compound	symmetry	functional	distance to the next valence band of its spin [eV]
Pu2Te6Tl3Y	#12	r²SCAN+rVV10	0.04